[rev-vdW-DF2] splitting of surface-bound Si2H6 into 2 surface-bound SiH3 fragments on molybdenum(110) with a pre-existing bromine coverage of 3.6 atoms per nm², 1.12 nm² cell (remark: this method missed its lab check on clean surfaces' barriers; an adsorbed state may be short-lived; the barrier may be far too high, as the path may not begin at the reactant's lowest pose; only an estimate, as no saddle converged): activation energy of the reverse reaction from the separately adsorbed products = 0.78 eV
[RPBE//rev-vdW-DF2] the reaction SiH2I2* → SiHI2* + H* on Ni/Si-terminated NiSi(111) precovered with 1.3 iPr-amd per nm², 1.54 nm² cell, iPr-amd: N,N'-diisopropylacetamidinate: activation energy of the reverse reaction from the separately adsorbed products = 1.30 eV
[RPBE//rev-vdW-DF2] reaction EtCpH* → (EtCp)* + H* on Si-terminated NiSi2(111) precovered with 13.0 Si per nm², 1.15 nm² cell, EtCpH: 1-ethylcyclopentadiene (remark: the surface itself rearranges; the layer rearranges into a higher form than its reference, and a lower one may exist; the barrier may be too high, as the path starts above the reactants' lowest state): activation energy of the reverse reaction from the separately adsorbed products = 0.88 eV
[rev-vdW-DF2] reaction cyclo[C(CHCH2)CHCHCHCH]* → cyclo[C(CCH2)CHCHCHCH]* + H* on Ru/Si-terminated CsCl-type RuSi(110) precovered with 14.4 Si per nm², 0.97 nm² cell (remark: this method missed its lab check on clean surfaces' barriers; the surface itself rearranges; the barrier may be too high, as the path starts above the reactants' lowest state; the layer rearranges into a higher form than its reference, and a lower one may exist): activation energy of the reverse reaction from the separately adsorbed products = 1.29 eV
[r2SCAN+rVV10//rev-vdW-DF2] surface reaction Ir(CH2CHCH)* ⟶ Ir* + CH2CHCH* over Si-terminated IrSi (011) (b < a < c) bearing 15.3 Si per nm² of precoverage, 1.57 nm² cell (remark: the same calculation in rev-vdW-DF2 missed its lab check on clean surfaces' barriers; the surface itself rearranges; an adsorbed state may be short-lived; the layer is metastable; the barrier may be too low, as DFT didn't follow the whole path): activation energy of the reverse reaction from the separately adsorbed products = 1.24 eV
[RPBE//rev-vdW-DF2] SiH2Cl2* → SiHCl2* + H* on TaSi2(10-12), Si-terminated, 3.9 N(CH3)2 nm⁻² precoverage, 1.53 nm² cell (remark: the layer rearranges into a higher form than its reference, and a lower one may exist; the surface itself rearranges; getting through the layer probably has a higher barrier): activation energy of the reverse reaction from the separately adsorbed products = 0.04 eV
[rev-vdW-DF2] CH3CH2OH* + F* → CH3CH2O* + HF* on Rh(111) (9.9 F/nm² precoverage), 1.01 nm² cell (remark: this method missed its lab check on clean surfaces' barriers; an adsorbed state may be short-lived): activation energy of the reverse reaction from the separately adsorbed products = 1.11 eV
[r2SCAN+rVV10//rev-vdW-DF2] SiH3Cl(a) → SiH2Cl(a) + H(a) on Si-terminated NbSi2(10-12) predosed to a coverage of 16.3 F atoms/nm², 1.53 nm² cell (remark: the same calculation in rev-vdW-DF2 missed its lab check on clean surfaces' barriers; the surface itself rearranges; an adsorbed state may be short-lived; the layer rearranges into a higher form than its reference, and a lower one may exist; the layer has a lower arrangement that the search missed; the layer rearranges into a lower form than its reference; may include a further rebuilding of the surface; only an estimate, as no saddle converged): activation energy of the reverse reaction from the separately adsorbed products = 0.21 eV
[RPBE//rev-vdW-DF2] the reaction SiCl* → Cl* + Si* on Si-terminated tetragonal WSi2(112) precovered with 14.5 Si per nm², 1.24 nm² cell (remark: the surface itself rearranges; the search may have missed a lower arrangement of the layer): activation energy of the reverse reaction from the separately adsorbed products = 1.23 eV, transition-state energy relative to that on the clean surface, both referenced to the gas phase = 0.26 eV
[RPBE//rev-vdW-DF2] BH3* + F* → BH2* + HF* on Ir(211) (12.8 F/nm² precoverage), 1.09 nm² cell (remark: a bond is so stretched that an adsorbate may be little more than its pieces; the layer rearranges into a higher form than its reference, and a lower one may exist; an adsorbed state may be short-lived): activation energy of the reverse reaction from the separately adsorbed products = 1.89 eV
[rev-vdW-DF2] SiH3Cl* → SiH3* + Cl* step on a CoSi(100) slab with Co/Si termination and 0.6 iPr-dad per nm² already adsorbed, 1.56 nm² cell, iPr-dad: 1,4-diisopropyl-1,4-diazabutadiene (remark: this method missed its lab check on clean surfaces' barriers): activation energy of the reverse reaction from the separately adsorbed products = 0.60 eV, saddle-point energy with respect to the gaseous reactant = -1.36 eV
[RPBE//rev-vdW-DF2] SiH3CH3* dissociation to SiH2CH3* + H* over Ti-precovered (17.6 nm⁻²), Si-terminated C54-TiSi2(111), 1.36 nm² cell (remark: the program warned about an electronic state; an adsorbed state may be short-lived): activation energy of the reverse reaction from the separately adsorbed products = 0.73 eV
[RPBE//rev-vdW-DF2] reaction Ru(Me-amd)2(CO)2* → Ru(Me-amd)(CO)2* + Me-amd* on Ru(10-15) precovered with 17.7 Si per nm², 1.69 nm² cell, Me-amd: N,N'-dimethylacetamidinate (remark: the surface itself rearranges; the layer rearranges into a lower form than its reference; the layer is metastable; DFT didn't follow the whole path): activation energy of the reverse reaction from the separately adsorbed products = 3.37 eV
[r2SCAN+rVV10//rev-vdW-DF2] Si3H8* → SiH3SiHSiH3* + H* on Mo3Si(110), Si-terminated, 3.0 CO nm⁻² precoverage, 1.35 nm² cell (remark: the same calculation in rev-vdW-DF2 missed its lab check on clean surfaces' barriers; an adsorbate has partly split): activation energy of the reverse reaction from the separately adsorbed products = 0.74 eV
[rev-vdW-DF2] reaction Ta((CH3)3CN)(N(CH3)2)* → Ta(N(CH3)2)* + (CH3)3CN* on Al-terminated Al3Ta(110) precovered with 17.2 Al per nm², 1.4 nm² cell (remark: this method missed its lab check on clean surfaces' barriers; the surface itself rearranges; an adsorbed state may be short-lived; the barrier may be too high, as the path starts above the reactants' lowest state; the saddle has no imaginary mode on a rigid slab; a lower path, on which other bonds change too, may exist): activation energy of the reverse reaction from the separately adsorbed products = 1.03 eV
[optB88-vdW//rev-vdW-DF2] surface reaction SiH2I2_ad → SiHI2_ad + H_ad on Si-terminated MoSi2(112) (tetragonal phase) in the presence of 6.5 coadsorbed Br per nm², 1.24 nm² cell (remark: the same calculation in rev-vdW-DF2 missed its lab check on clean surfaces' barriers; the surface itself rearranges; the layer rearranges into a higher form than its reference, and a lower one may exist; the layer has a lower arrangement that the search missed): activation energy of the reverse reaction from the separately adsorbed products = 1.45 eV
[RPBE//rev-vdW-DF2] the reaction SiH4* → SiH3* + H* on Si-terminated PtSi(011) (axes b < a < c) precovered with 15.8 Si per nm², 1.58 nm² cell (remark: the surface itself rearranges; the layer rearranges into a lower form than its reference; an adsorbed state may be short-lived; the search may have missed a lower arrangement of the layer): activation energy of the reverse reaction from the separately adsorbed products = 1.70 eV
[optB88-vdW//rev-vdW-DF2] reaction HCl* → Cl* + H* on Al-terminated RuAl(100) precovered with 5.6 Cl per nm², 1.07 nm² cell (remark: the same calculation in rev-vdW-DF2 missed its lab check on clean surfaces' barriers; the search may have missed a lower arrangement of the layer): activation energy of the reverse reaction from the separately adsorbed products = 1.45 eV
[r2SCAN+rVV10//rev-vdW-DF2] reaction AlH(CH3)2* → AlH(CH3)* + CH3* on Al-terminated Al3Ti(110) whose surface already holds 3.6 N(CH3)2 per nm², 1.4 nm² cell (remark: the same calculation in rev-vdW-DF2 missed its lab check on clean surfaces' barriers; the layer rearranges into a higher form than its reference, and a lower one may exist; the saddle has no imaginary mode on a rigid slab; the top lies below the separated reactants or products): activation energy of the reverse reaction from the separately adsorbed products = 0.51 eV
[RPBE//rev-vdW-DF2] the reaction Si3H8* → SiH3SiH2* + SiH3* on Si-terminated CoSi2(111) precovered with 0.7 iPr-dad per nm², 1.49 nm² cell, iPr-dad: 1,4-diisopropyl-1,4-diazabutadiene: activation energy of the reverse reaction from the separately adsorbed products = 2.37 eV, saddle-point energy with respect to the gaseous reactant = 1.36 eV
[r2SCAN+rVV10//rev-vdW-DF2] loss of Cl from SiH2Cl2* giving SiH2Cl* + Cl* on Si-terminated MnP-type RhSi(011), axes b < a < c, pre-dosed with 12.6 Si per nm², 1.58 nm² cell (remark: the same calculation in rev-vdW-DF2 missed its lab check on clean surfaces' barriers; the surface itself rearranges; the search may have missed a lower arrangement of the layer): activation energy of the reverse reaction from the separately adsorbed products = 1.45 eV
[optB88-vdW//rev-vdW-DF2] AlH(CH3)2* → AlH(CH3)* + CH3* on acac-precovered (2.4 nm⁻²) Al/Ni-terminated NiAl(110), 1.64 nm² cell, acac: acetylacetonate (remark: the same calculation in rev-vdW-DF2 missed its lab check on clean surfaces' barriers): activation energy of the reverse reaction from the separately adsorbed products = 0.71 eV, saddle-point energy with respect to the gaseous reactant = -1.21 eV
[rev-vdW-DF2] reaction CN* → C* + N* on Al/Co-terminated CoAl(110) precovered with 4.4 N per nm², 0.91 nm² cell (remark: this method missed its lab check on clean surfaces' barriers; the program warned about an electronic state; the layer rearranges into a higher form than its reference, and a lower one may exist; the surface itself rearranges): activation energy of the reverse reaction from the separately adsorbed products = 1.18 eV
[rev-vdW-DF2] CH3CHCH2(ad) → CH2CHCH2(ad) + H(ad) on Al/Rh-terminated RhAl(110) precovered with Al(CH3) at 5.9 × 10¹⁴ cm⁻², 1.01 nm² cell (remark: this method missed its lab check on clean surfaces' barriers; the surface itself rearranges; an adsorbed state may be short-lived; the layer rearranges into a higher form than its reference, and a lower one may exist): activation energy of the reverse reaction from the separately adsorbed products = 1.30 eV